At the DFT-PBE level, ZnSiS3 (Cc) (+1.5% uniaxial strain along [001]) (remark: doubtful) shows a hole mass (harmonic mean over directions) of 1.514 m_e. At the BLYP level, ordered Na0.5Li0.5InSe2 (C2221) shows a hole mass (harmonic mean over directions) of 0.603 m_e. According to rev-vdW-DF2, ordered W0.25Mo0.75O2 (P-6m2) (under uniaxial strain of +2% in the [1-100] direction, other dimensions fixed) has a hole mass (harmonic mean over directions) of 0.555 m_e, an energy relative to the unstrained cell of 6.336 meV/atom and a uniaxial stress, positive in tension of 9.136 GPa. At the GLLB-SC level, WMoSSe3 (P3m1) (-2.25% biaxial strain in the (0001) plane) shows a hole mass (harmonic mean over directions) of 1.051 m_e.